Q: What does r²SCAN give for interstitial Ir in α-Al2O3 (R-3c) (in its lowest form at each charge) (remark: the same atoms are lower as another defect; not checked against measurements)?
A: The triple donor level (+3/+2) above Ev is 3.37 eV, the linear pressure coefficient of ε(+3/+2) − E_VBM is -5 meV/GPa and the pressure coefficient of EC − ε(+3/+2) is 55 meV/GPa.

Task: estimate the G₀W₀@r2SCAN + r2SCAN relaxation energies result for Se on O's site in Dy2O3 (Ia-3) (remark: an unsure finite-size correction; the carriers may be the host's own; a charge may not be stable; the host's gap may be too narrow; not converged with the cell's size; not checked against measurements; 4f levels left out).
Answer: transition level (+6/+4) above Ev 0.43 eV